Calculated properties

[DFT-r2SCAN] Zr₅Sc₃Si (zirconium scandium silicide) [Fmm2]: mean atomic volume = 22 Å3/atom
[BEEF-vdW] SnGe11 [R3], In substituting for Sn, 1 in 4: density of states within about 0.4 eV of the Fermi energy = 0.104 states/eV per atom
[r2SCAN+SOC] Au4Sn3 [I-43d]: density of states within about 0.4 eV of the Fermi energy = 0.355 states/eV per atom
[DFT-r2SCAN] NbCoAl₅ intermetallic [P4/mmm], neutral vacancy on the aluminum sublattice (V_Al) (12-fold site), supercell of 28 atoms: average outward displacement of the defect's nearest neighbors = -0.020 Å, largest displacement magnitude among host-lattice atoms = 0.064 Å
[DFT-r2SCAN] delafossite CuInO₂ [R3̄m], niobium atom occupying an indium lattice site (Nb_In), 1 of 7 replaced: a-axis lattice constant = 3.328 Å, unit-cell parameter c = 17.38 Å, mean dopant-site bond length (CN = 6) = 2.082 Å, change in average atomic volume = 0.969 %
[DFT-r2SCAN] Zr₄InN (zirconium indium nitride) [P2/m], neutral zirconium self-interstitial (Zrᵢ), 24 atoms per supercell, pure elements as reference: E_form = 5.0 eV
[DFT (LDA)] CuSbS₂ [P1̄], neutral vacancy on the sulfur sublattice (V_S) (3-fold site), 32 atoms per supercell, pure elements as reference (remark: doubtful: it includes the strain energy of another functional's geometry): E_form = 1.9 eV
[DFT (LDA)] Ca3CrN3 [Cmcm], (001) surface, 12.5 Å film: workfunction = 2.3 eV
[HISS] CaMo2O4 [Imma], V substituting for Mo, 1 in 8: net spin magnetic moment per cell = 1 Bohr magnetons, maximum local spin moment = 1.895 Bohr magnetons
[DFT-r2SCAN] SnSi₃CGe₃(0 1 0) surface [Amm2], film 16.5 angstroms in thickness: workfunction = 4.7 eV
[DFT-HSE06] Mg2Sc3Ag3 [P-1], neutral Mg-on-Ag antisite (8-fold site), 32-atom cell: density of states within about 0.4 eV of the Fermi energy = 0.540 states/eV per atom
[LAK] gamma-Sr₂GeSe₄ (remark: doubtful: it includes the strain energy of another functional's geometry): formation energy per atom = -1.5 eV atom⁻¹